Crystal & Space group & System & Theory & Remark & Isotropic ²⁹Si hyperfine coupling a [MHz] & Axial ²⁹Si hyperfine coupling b (A∥ = a + 2b) [MHz] \\
\hline
β-SiC & - & pair made of carbon-site boron and carbon-site nitrogen (B_{C}–N_{C}), 3C polytype, charge +1, spin 1/2, about Cs symmetry, nucleus: Si with 2 C at 1.87 Å, 1 B at 1.91 Å and 1 N at 1.92 Å, 1.91 Å from the atom with the most spin & HSE06 & the isotropic part lacks core polarization & 24.7 & 0.41 \\
diamond cubic Si & Fd-3m & Ga on Si's site next to interstitial Mn, charge 0, spin 2, about Cs symmetry, nucleus: Si with 4 Si at 2.34 to 2.43 Å and 1 Mn at 2.45 Å, 2.45 Å from the atom with the most spin & r²SCAN on HSE06 geometries & the isotropic part lacks core polarization & 11.7 & 1.47 \\